Task: estimate the r2SCAN result for La2PdPt4As3 (P-4m2).
Answer: interband ε2 at 3 eV 12 and interband ε2 at 5 eV 8.1

Q: What does r2SCAN give for LaNiPtZn (R3m) (remark: metallic, and in good metals electrons carry most of the heat)?
A: The electronic contribution to the thermal conductivity at 300 K (Wiedemann–Franz law) is 32 W/m·K, the Pugh ratio (K/G) is 2.83, the longitudinal sound velocity is 3.70 km/s, the vt is 1.82 km/s, the average speed of sound is 2.04 km/s, the Debye temperature (ΘD) is 225 K and the minimum phonon thermal conductivity is 0.56 W/m·K.